According to r2SCAN+rVV10, ordered CdSn0.5Ge0.5P2(121) in I-4 has a surface energy of 0.90 J/m².